DFT results

crystal	symmetry	system	theory	remark	result	experiment
CaRhP	P213	(001) surface, 12.3 Å film	HSE06	doubtful: it includes the strain energy of another functional's geometry	surface energy 1.36 J/m²	-
Y₃Ni₈Ag	No. 8	neutral Y vacancy (next to 1 Ag, 12 Ni and 3 Y), 36-site supercell, all Δμ = 0 relative to the elemental phases	PET-OMat-S (machine-learned potential)	-	defect formation energy 2.15 eV	-
In₂SSeTe	-	2D form	r2SCAN	-	lattice constant a 4.043 Å; lattice constant b 4.062 Å; height between the outermost atoms 6.812 Å	-
Rb₃K₃Pd₃SiC₅	No. 157	mid pair	PBEsol	doubtful	interaction energy of the pair (negative for attraction) 1.029 eV	-
(110) CsRbBr₂F₂ surface	No. 107	thickness t = 11.8 Å	r2SCAN	-	ionization potential 6.00 eV	-
Sc₄Ag₂InAl	No. 166	neutral In on the Ag site, calculated in a cell of 32 atoms	r2SCAN	-	mean outward shift of the defect site's first shell of neighbours 0.031 Å; largest shift of a host atom 0.082 Å	-
CsRbNa₂Zn₂S₄	No. 5	-	r2SCAN	-	volume 25.9 Å³ per atom	-
Mo₅Si₃	No. 15	-	PBEsol	-	density of states within about 0.4 eV of the Fermi level 0.646 states/eV per atom	-
Ti3Ir2NiInAl2	Amm2	-	BLYP	-	density of states within about 0.4 eV of the Fermi level 0.474 states/eV per atom	-
(001) Ni₃Si₄ surface	No. 12	thickness t = 17.9 Å	LDA	doubtful: it includes the strain energy of another functional's geometry	surface energy 1.82 J/m²	-
InGa2AlP4	P3m1	neutral Ga vacancy (site 1 of 2), 32-atom cell	rSCAN	doubtful: the moment doesn't fit the electron count, so bands are partly filled on this k-mesh	net spin moment of the cell 1.556 μB; largest spin moment on one atom 0.218 μB	-
rock-salt AgCl	Fm-3m	(001) surface, 8.2 Å film	PBE0@PBE	-	ionization potential 7.03 eV	AgCl (Fm-3m): ionisation energy = 6 eV (photoemission threshold)
(110) La₅RuSe₄ surface	No. 87	thickness t = 13.4 Å	r2SCAN	-	computed band gap 0.00 eV	-
Mg2HgZnS4	P3m1	(11-20) surface, 8.0 Å film	HSEsol	-	computed smallest direct gap 3.010 eV	-
C40 CrSi₂	-	Ir-for-Si substitution, substitution level 1/18	PBEsol	-	substitution energy 1.82 eV	-
Sc₆ReO₁₂	No. 148	-	HSE12s	-	computed gap between filled and empty levels 1.870 eV; largest spin moment on one atom 0.568 μB	-
CrPt₂Al	No. 123	-	MS1	-	density of states within about 0.4 eV of the Fermi level 0.457 states/eV per atom; spin polarisation near the Fermi level 36.19 %; largest spin moment on one atom 3.371 μB	-
Co4NiAl5	P4/mmm	-	r2SCAN	-	lattice constant a 2.818 Å; lattice constant c 14.31 Å; density 6.276 g/cm³; mean distance to the nearest neighbour 2.450 Å; shortest distance between two atoms 2.444 Å	-
(010) KAuCl₂ surface	No. 12	thickness t = 14.8 Å	HSE06	-	computed smallest direct gap 4.866 eV	-
Sr2MgAu	P4/mmm	(110) surface, 13.4 Å film	HSE06	doubtful: it includes the strain energy of another functional's geometry	surface energy 0.47 J/m²	-
Fe4Pt2Pd2Ni	-	(100) film, about 11 Å thick (on the ordered crystal's own axes), with Co for the outermost Pd	HSE06	-	work function 4.31 eV	-
CdHgTe2	P3m1	Al substituting for Cd (site 3 of 3), 1 in 9	mBEEF	doubtful: it includes the strain energy of another functional's geometry	substitution energy 0.35 eV	-
LaYAl₂O₆	No. 44	-	MACE-MPA-0 (machine-learned potential)	-	volume 10.8 Å³ per atom	-
Mo₂Se₃Te	No. 6	2D form, 1 monolayer	rVV10	-	cleavage energy 0.43 J/m²	-